First-principles data

monoclinic I3ClF12 in Cm, No. 8 by rev-vdW-DF2 -> enthalpy of formation -1.33 eV per atom
Li2CoAlO4 in C2/m by PBEsol -> enthalpy of formation -2.21 eV per atom